According to r²SCAN, the (10-2) surface plane of Ag2 S4 Si1 Zn1 (space group Pc, No. 7) has a surface energy σ of 0.44 J/m².
At the r²SCAN level, the (100) surface plane of Hf2 Ir2 Rh5 Sb7 Ta4 (space group P1, No. 1) (remark: may be polar) shows a surface energy σ of 1.76 J/m².
According to r2SCAN+rVV10, the (1-43) surface plane of Al2 Cd1 Cs1 Ga3 Se9 Te3 Zn3 (space group P1, No. 1) has a surface energy σ of 0.58 J/m².
At the r²SCAN level, the (11-25) surface plane of N5 Ta4 Ti1 (space group P-62m, No. 189) shows a surface energy σ of 2.93 J/m².
According to r²SCAN, the (10-11) surface plane of Ga2 O9 Zn6 (space group P-31m, No. 162) has a surface energy σ of 1.10 J/m².
At the r²SCAN level, the (001) surface plane of Cs1 Ru2 Sc3 Sn1 (space group I4/mmm, No. 139) shows a surface energy σ of 0.04 J/m².
According to r2SCAN+rVV10, the (10-10) surface plane of Cd2 F6 Hg1 (space group P-6, No. 174) has a surface energy σ of 0.72 J/m².
At the r²SCAN level, the (0001) surface plane of Ba1 Pt2 Sn1 (space group P63/mmc, No. 194) shows a surface energy σ of 0.80 J/m².
According to r²SCAN, the (112) surface plane of Al1 Ga1 Hf1 Si1 (space group I-4m2, No. 119) has a surface energy σ of 1.19 J/m².
According to r2SCAN+D4, the (021) surface plane of Au5 Bi2 Sb4 (space group C2/c, No. 15) has a surface energy σ of 0.60 J/m².
At the r²SCAN level, the (001) surface plane of Cs1 O1 Sc2 Te2 (space group P4/mmm, No. 123) shows a surface energy σ of 0.26 J/m².
At the r²SCAN level, the (113) surface plane of Os1 Si1 Zn1 (space group Fdd2, No. 43) (remark: may be polar) shows a surface energy σ of 1.86 J/m².
At the r²SCAN level, the (101) surface of Ba3Ge2S2 (space group P2/c) shows a surface energy σ of 0.35 J/m².
At the r²SCAN level, the (001) surface plane of orthorhombic TmAlO3 shows a surface energy σ of 1.93 J/m².
At the r²SCAN level, the (010) surface plane of Cs1 Ga1 Te2 (space group C2/c, No. 15) shows a surface energy σ of 0.09 J/m².
According to r²SCAN, the (0001) surface plane of Be1 K1 P1 (space group P63/mmc, No. 194) has a surface energy σ of 0.63 J/m².